First-principles data

HSE06 predicts that Rb3K3Zn4Sn3Se13 (space group R3m) has a calculated smallest valence-to-conduction band separation at the same k-point of 2.44 eV and a calculated fundamental gap including spin–orbit effects of 2.31 eV. Experiment gives Rb3K3Zn4Sn3Se13 (trigonal) a band gap of 2.6 eV (single crystal).
PET-MAD gives the (2 2 1) facet of Ir$_{5}$Fe$_{3}$ (space group #65) an adsorption energy of intact H$_{2}$ from a machine-learned potential, with geometries optimized by the same potential of -0.65 eV.
r2SCAN+U predicts that Ti$_{16}$Fe$_{12}$CdCa$_{3}$O$_{48}$ (space group #146) has a mean atomic volume of 10.4 Å^3/atom.
r2SCAN predicts that the (0001) facet of Nb$_{15}$Ba$_{2}$O$_{32}$ (space group #148) has an E$_{surf}$ of 0.80 J m-2.
r2SCAN+rVV10 gives ordered HgTe$_{0.8}$S$_{0.2}$ (space group #160) a crystal density of 7.82 g cm⁻³, a ΔE vs. competing phases of 34 meV atom⁻¹, a cohesive energy of the solid of 1.82 eV per atom and an electronic density of states at the Fermi level N(E$_{F}$) of 0.02 per eV per atom.
RPBE gives the (10$\bar{1}$0) facet of Rb$_{3}$As (space group #194) (remark: on (10−10), next to As and Rb) a dissociative adsorption barrier of gas-phase N$_{2}$ (RPBE) of 3.71 eV, a DFT-RPBE energy of side-by-side N$_{2}$ dissociation products of 1.74 eV and a RPBE energy of the N$_{2}$ dissociation transition state relative to the gas-phase molecule and clean surface of 3.711 eV.
a hydrogen-like model (on r2SCAN+rVV10's band mass) gives the point defect Ge$_{\mathrm{Cd}}$ in SnGa$_{2}$CdAs$_{4}$ (space group #121) (remark: a hydrogen-like estimate) a donor level below the CBM (HSE06) of 0.00 eV and a depth of the deepest CTL from the closest band edge (HSE06 hybrid functional) of 0.01 eV.
HSE06 gives Ca2La2MgTi3O12 (space group P1) a mean atomic volume of 11.7 Å^3/atom.
r2SCAN+rVV10 gives Bi2In3S7 (space group Cmc21) a mean atomic volume of 24.5 Å^3/atom.
r2SCAN predicts that CuRb$_{2}$F$_{5}$ (space group #62) has a formation energy of -2.45 eV per atom.
r2SCAN predicts that ordered Hf$_{0.875}$Zr$_{0.125}$O$_{2}$ (space group #2) has a formation energy of -3.79 eV per atom.
r2SCAN gives a neutral Al vacancy in Ag2GaAlS4 (space group I-4) (Al-rich) an E$_{f}$ of 5.98 eV.
r2SCAN+rVV10 predicts that CeNi (space group Cmcm) has a mean atomic volume of 19.9 Å^3/atom.
r2SCAN gives tetragonal Heusler SnFeRh$_{2}$ a max. atomic moment of 3.38 μB, a magnetization of 0.81 T and an absolute DOS spin polarization at E$_{F}$ of 8 %. In experiments on SnFeRh2 (I4/mmm), the saturation moment per atom is 0.925 μB (tetragonally distorted Heusler, 4.2 K).
r2SCAN gives InMg$_{2}$PN$_{4}$ (space group #31) a rigidity modulus of 84 GPa and a Young's modulus E of 213 GPa.
r2SCAN predicts that the (10-1) surface of HfGe7Si16S48 (space group C2) has an E$_{surf}$ of 0.76 J m-2.
r2SCAN predicts that the (001) surface of Pd3B (space group Pnma) (remark: on (001), next to Pd) has a dissociation barrier of adsorbed H$_{2}$S (r2SCAN) of 0.12 eV, a r²SCAN co-adsorption energy of adjacent H$_{2}$S fragments of -1.47 eV and an E$_{TS}$(H$_{2}$S dissociation, r²SCAN) of -0.64 eV.
r2SCAN predicts that La2Ni4CuGe3 (space group P-4m2) has a net magnetic moment μ of 0.00 Bohr magnetons per atom.
derived from a search for surface states (r2SCAN) predicts that NdLuO3 (space group Pnma) (remark: may differ on a face or cut of like energy; 4f levels left out) has a surface band gap as a percentage of the bulk gap at the semi-local level of 68 %.
band alignment (HSE06, as a correction to r2SCAN+rVV10) predicts that the (1 1 0) facet of ZnCu$_{2}$GeTeS$_{3}$ (space group #8) (against: water) (remark: from the mean of two unlike faces) has a height of the HSE06 conduction band edge above the water reduction level at pH 7 of -0.09 eV, a HSE06 driving force for water oxidation at pH 7 of 0.03 eV and a lesser of the available HER and OER overpotentials in neutral water at the HSE06 level of -0.09 eV.
r2SCAN+rVV10 gives Zn$_{2}$MgAs$_{2}$ (space group #164) an effective mass of electrons of 0.19 m_0.
r2SCAN gives the (21$\bar{3}$4) facet of AlLu$_{3}$O$_{6}$ (space group #148) an ionization potential of 4.79 eV.
r2SCAN gives Ni$_{2}$Hf (space group #139) an incompressibility of 173 GPa.
r2SCAN predicts that the (1 1 2) facet of NbTiBi$_{3}$O$_{9}$ (space group #4) has an E$_{surf}$ of 0.84 J m-2.
r2SCAN predicts that ordered Ta$_{0.5}$Nb$_{1.5}$Se (space group #99) has a crystal density of 8.76 g cm⁻³, a ΔE vs. competing phases of 0 meV atom⁻¹, a cohesive energy of the solid of 6.00 eV per atom and an electronic density of states at the Fermi level N(E$_{F}$) of 0.65 per eV per atom.
r2SCAN+rVV10 gives Sr3Pt2 (space group R-3) a crystal density of 7.44 g cm⁻³, a ΔE vs. competing phases of -15 meV atom⁻¹, a cohesive energy of the solid of 4.38 eV per atom and an electronic density of states at the Fermi level N(E$_{F}$) of 0.39 per eV per atom.
a search for surface states (r2SCAN) predicts that SrTeO$_{3}$ (space group #11) has a calculated intrusion of empty surface bands into the bulk gap of 0.06 eV, a calculated intrusion of filled surface bands into the bulk gap of 0.00 eV and a calculated part of the energy gap E$_{g}$ taken up by surface states of 0.06 eV.
r2SCAN gives Zr$_{4}$CN (space group #74) a mean atomic volume of 16.8 Å^3/atom.
r2SCAN gives Pd$_{8}$Si (space group #139) a crystal density of 11.16 g cm⁻³, a ΔE vs. competing phases of 83 meV atom⁻¹, a cohesive energy of the solid of 4.36 eV per atom and an electronic density of states at the Fermi level N(E$_{F}$) of 1.11 per eV per atom.
r2SCAN predicts that V$_{8}$C$_{7}$ (space group #212) has a net magnetic moment μ of 0.00 Bohr magnetons per atom.
r2SCAN predicts that Gd15Bi16InO48 (space group R3) has a rigidity modulus of 36 GPa and a Young's modulus E of 94 GPa.
HSE06 gives TaLiO$_{3}$ (space group #62) a calculated smallest valence-to-conduction band separation at the same k-point of 4.16 eV, a crystal density of 7.57 g cm⁻³ and a ΔE vs. competing phases of 110 meV atom⁻¹. Experimentally, TaLiO3 (R3c) has a smallest direct gap of 4.9 eV (298 K). Experimentally, TaLiO3 (trigonal, R3c) has a density of 7.45 g/cm³ (single crystal, 298 K).